chalcopyrite-type zinc silicon phosphide, -1% uniaxial strain along [110] by r2SCAN → atomic volume 19 A^3/atom